{"formula": "SnSi2GeS8", "sg": "P2", "xc": "PBEsol", "volume per atom [Å^3/atom]": 27}
{"formula": "VSnS4", "sg": "Cmmm, orthorhombic", "xc": "PBE", "total magnetic moment per atom [μB per atom]": 0.2}
{"formula": "TiSeTe", "case": "sheet", "xc": "r²SCAN", "remark": "doubtful", "ionization energy [eV]": 5.7}
{"formula": "HfTiZr2O8", "sg": "P-42m", "case": "+3% uniaxial strain along [001]", "xc": "PET-MAD-S 1.6 (machine-learned potential)", "volume per atom [Å^3/atom]": 11}
{"formula": "In2ClBr", "case": "sheet, +1% biaxial strain in its plane", "xc": "r²SCAN", "hole effective mass mh* harmonically averaged over directions [m_e]": 0.651, "energy relative to the unstrained structure [meV per atom]": 0.380, "mean in-plane stress (σxx + σyy)/2 (negative in compression) [N/m]": 0.182}
{"formula": "Sr2BiTaO6", "sg": "Amm2, orthorhombic", "xc": "MACE-MPA-0 (machine-learned potential)", "remark": "without LO-TO splitting", "highest-frequency Γ mode without LO–TO splitting [cm⁻¹]": 827}
{"formula": "ordered GaSe0.75S0.25", "sg": "P3m1, trigonal", "case": "under biaxial strain of -4.5% in the (0001) plane, other dimensions fixed", "xc": "LDA", "electron effective mass [m_e]": 0.40}
{"formula": "InAlO3", "sg": "R3, rhombohedral", "xc": "SevenNet-l3i5 (machine-learned potential)", "shear modulus (VRH average) [GPa]": 81.18, "Hill Young's modulus EH [GPa]": 207.1, "c11 [GPa]": 330.8, "c12 [GPa]": 133.9, "c13 [GPa]": 64.83, "c33 [GPa]": 234.6}